According to PET-OMat-S (machine-learned potential), VW$_{2}$S$_{4}$ (#12) (remark: without LO-TO splitting) has an ω$_{max}$(Γ) of 397 cm-1.
According to PBEsol, TiAl3-type Pd3In (I4/mmm) (at 5 GPa) (remark: without LO-TO splitting) has an ω$_{max}$(Γ) of 221 cm-1.
At the PBEsol level, Mg$_{2}$Zn$_{4}$S$_{5}$Se (#25) (remark: without LO-TO splitting) shows an ω$_{max}$(Γ) of 324 cm-1.
According to PET-OMat-S (machine-learned potential), Zr$_{2}$SeS (#74) (remark: without LO-TO splitting) has an ω$_{max}$(Γ) of 280 cm-1.